Simulation summary

crystal; symmetry; case; theory; result
BaTl2As2; R-3m; -; DFT (PBEsol); lowest ω_opt(Γ) (< 0 if imaginary) 35.37 cm^-1
Cs2MgH4; I4/mmm; -; PET-MAD-S 1.6+D3(BJ) (machine-learned potential); lowest ω_opt(Γ) (< 0 if imaginary) 65.40 cm^-1
Ba2MgF6; I4/mmm; (001) in-plane biaxial strain of +1.5%, no out-of-plane cell relaxation; r2SCAN meta-GGA; "lowest ω_opt(Γ) (< 0 if imaginary) 74.34 cm^-1; average high-frequency dielectric constant 2.372; static refractive index n(0) averaged over directions 1.540; refractive index difference ne − no -0.012"
Fe2Pd4CuPt; Cmmm; -; MACE-MPA-0 (machine-learned potential); lowest ω_opt(Γ) (< 0 if imaginary) 46.02 cm^-1
CdPb2As2; R-3m; -; DFT-LDA; lowest ω_opt(Γ) (< 0 if imaginary) 46.79 cm^-1
Ni2AuCu3; P4/mmm; -; HISS; lowest ω_opt(Γ) (< 0 if imaginary) 93.87 cm^-1
NbOsAs; F-43m; -; HSE06 hybrid DFT; lowest ω_opt(Γ) (< 0 if imaginary) 208.4 cm^-1
Zr2Pt2GaSb; I-42d; uniaxial strain ε = +0.8% along [110]; r2SCAN meta-GGA; lowest ω_opt(Γ) (< 0 if imaginary) 97.76 cm^-1
EuLa2Ga3; P4/mmm; -; HSE06 hybrid DFT; lowest ω_opt(Γ) (< 0 if imaginary) 55.13 cm^-1
Ru3Cu2Ag; P3m1; -; DFT (PBEsol); lowest ω_opt(Γ) (< 0 if imaginary) 52.14 cm^-1
Sr2AlO4; I4/mmm; -; DFT (PBEsol); lowest ω_opt(Γ) (< 0 if imaginary) 123.3 cm^-1
Ti3NbPd2; P4/mmm; -; DFT (PBEsol); lowest ω_opt(Γ) (< 0 if imaginary) 86.06 cm^-1